[PBEsol] orthorhombic TiNbRu2 (Cmcm) (remark: without LO-TO splitting): top optical phonon = 261 cm⁻¹